Computed values

When a 5-atom Zn nanocluster on the (101) face of α-cristobalite SiO2 carrying 2.4 Me3SiO groups/nm² and 2.4 OH groups/nm² (minimum-energy configuration found, non-reacted with the surface) is calculated with r²SCAN+rVV10 (remark: this method missed its lab check; an atom lies within the surface), the energy per atom relative to the bulk metal is 1.21 eV, the binding energy per atom against free atoms (positive if bound) is 0.48 eV and the energy to split into adsorbed clusters of 3 and 2 atoms is 0.92 eV.
We ran rev-vdW-DF2 on a 3-atom Mo cluster on bare monoclinic ZrO2(-111) (lowest form found, unreacted with the surface) (remark: the same calculation in r2SCAN+rVV10 missed its lab check; a much lower form may have been missed; the flat form isn't level) and found that its energy per atom relative to the bulk metal is 2.76 eV and its binding energy per atom against free atoms (positive if bound) is 3.99 eV.